DFT results

- otherwise H-covered Si(001)-2×1, band of the bend of SiH bonded to Cl and two Si (mixed with the wag of SiH2 bonded to two Si; the lower in wavenumber of 2 such; one mode per cell) at the reacting site before the step Cl* + H* → HCl(g) (with both atoms from the first of two neighbouring top atoms that aren't dimerised (SiH-Cl and SiH-H); each site atom also has an outer H), 2.4 nm² cell: r2SCAN+rVV10 (remark: not checked against measurements; this method's intensities are noisy on Si and Ge, and weak ones by twofold or more) infrared intensity (per cell, field normal to the surface) 0.0 km/mol